## WIr2Rh [Amm2], neutral point defect V_Ir (site 3 of 3), 32-atom supercell
vdW-DF3-opt2 results
DOS near EF (about ±0.4 eV): 0.634 states/eV per atom

## Ta7PbW8 [C2/m], far pair
r2SCAN+SOC results
DOS near EF (about ±0.4 eV): 0.645 states/eV per atom